{"formula": "Ba1 Se6 Ta2", "sg": "P3̄1m", "xc": "r²SCAN+rVV10", "average net Bader charge per Ba atom [e]": 1.54, "average net Bader charge per Ta atom [e]": 2.01, "average net Bader charge per Se atom [e]": -0.93}
{"formula": "Fe1 Ga2 Ru4 Sc1", "sg": "P4/mmm", "xc": "r2SCAN", "E_f [eV atom⁻¹]": -0.38}